First-principles data

r2SCAN ΔSCF on r2SCAN+rVV10 geometries gives a surface Zr atom (bonded to 6 O, and to N of the adsorbate; 1.5 Å below the adsorbate-free surface's top heavy atom) beside intact adsorbed NEt3 on hydroxylated monoclinic ZrO2(-111), with 4.5 bridging OH per nm² (coverage 0.75 per nm²) (remark: its lab check passed, but had no case like this; less sure for a transition metal in a compound) a Zr 3d5/2 BE shift from the substrate signal of -0.16 eV, an initial-state contribution to the Zr 3d5/2 core-level shift relative to the substrate peak of -0.19 eV and a Zr 3d5/2 final-state shift vs. the substrate line of 0.03 eV.